formula & symmetry & case & measured & method & computed band gap [eV] \\
\hline
TlGaSe2 & I4/mcm & - & TlGaSe2 (C2/c): band gap = 1.93 eV & r2SCAN+rVV10 & 0.74 \\
Au2MoO4(CO2) & I-42m & - & - & r2SCAN+rVV10 & 0.48 \\
Zn$_{2}$TiTe$_{4}$ & P3 & no spin & - & r2SCAN+rVV10 & 0.00 \\
Gd$_{3}$O$_{4}$ & C2/m & - & - & DFT (r2SCAN) & 0.00 \\
BaSc2Sn3 & I4/mmm & - & - & DFT (r2SCAN) & 0.00 \\
Ti$_{2}$GeWN$_{6}$ & P2$_{1}$/c & - & - & DFT (r2SCAN) & 0.77 \\
titanium dioxide & I-42d & - & TiO2 (phase not stated): band gap = 3.1 eV (approximate) & r2SCANh & 4.90 \\
Pt4Si & I4/mmm & - & - & DFT (r2SCAN) & 0.00 \\
CrTeI & F-43m & - & - & hybrid DFT (HSE06) & 1.26 \\
silver gallium sulfide & R-3m & - & AgGaS2 (phase not stated): band gap = 2.7 eV (single crystal, approximate) & hybrid DFT (HSE06) & 0.79 \\
BiPtRhIrO$_{6}$ & Cccm & - & - & hybrid DFT (HSE06) & 0.00 \\
BaB2C2 & I4/mcm & - & - & hybrid DFT (HSE06) & 0.41 \\